DFT-r2SCAN run on Mg2Zn3S5 (No. 44), uniaxial [010] strain of +0.5% finished: electron band mass = 0.23 mₑ
DFT (LDA) run on C20H14N2 (No. 2), at 1 gigapascals finished: electron band mass = 2.98 mₑ